First-principles data

According to DFT-LDA, Ti$_{3}$Rh$_{2}$NiGaAl$_{2}$ (Amm2) (remark: doubtful: it includes the strain energy of another functional's geometry) has a formation energy per atom of -0.74 eV per atom.

At the DFT-LDA level, Pb$_{3}$SrO$_{4}$ (Cmmm) shows an atomic volume of 16.7 Å^3/atom.

According to r2SCAN meta-GGA, a neutral Ca vacancy in Ca2Au4AgAl3 (P-4m2) (30-atom cell) has an average outward displacement of the defect's nearest neighbors of -0.009 angstrom and a maximum host-atom displacement of 0.138 angstrom.

According to PET-OMat-S (machine-learned potential), the (110) surface plane of TiCoAgAl (P4mm) (d$_{slab}$ = 4.0 Å) has a surface formation energy of 1.39 J/m^2.

According to HSE06 hybrid DFT, RhSnTe (P2$_{1}$/c) has an electron band mass of 0.34 m₀.

At the OFR2 level, a neutral vacant Ga site (VGa) (site 2 of 2) in AgZn$_{7}$Ga$_{4}$ (P$\bar{3}$m1) (supercell of 48 atoms) shows a density of states N(E) averaged over approximately E$_{F}$ ± 0.4 eV of 0.311 states/eV per atom.

According to DFT (PBEsol), the (110) surface of AuAgIn (I4mm) (9.0 Å film) has a mean nearest-neighbor separation of 2.818 angstrom, a z$_{max}$ − z$_{min}$ of the slab's atomic positions of 7.331 angstrom and a separation of the closest pair of atoms of 2.800 angstrom.

At the DFT (PBEsol) level, Cu substituting for Hg (CuHg) in Hg$_{2}$Zn$_{5}$Se$_{7}$ (Imm2) (site fraction 1/4) shows a substitution energy of 0.50 eV.

At the DFT (PBEsol) level, the (11$\bar{2}$0) surface plane of Sr$_{6}$Pt$_{2}$Au (P$\bar{3}$1m) (d$_{slab}$ = 14.8 Å) shows an E$_{vac}$ − E$_{F}$ of 2.62 eV.

At the HSE06 hybrid DFT level, the (001) surface plane of InCdBr$_{3}$ (Pnma) (d$_{slab}$ = 15.1 Å) shows an E$_{vac}$ − E$_{CBM}$ of 3.39 eV.

At the PBEsol+D3(BJ) level, Bi substituting for Te (BiTe) (site 1 of 4) in a sheet of Sb$_{2}$STe$_{2}$ (site fraction 1/8) shows an E$_{vac}$ − E$_{F}$ of 4.89 eV.

According to DFT (PBEsol), Ga substituting for Si (GaSi) in anticotunnite Mg$_{2}$Si (site fraction 1/16) has a substitution energy of 0.16 eV.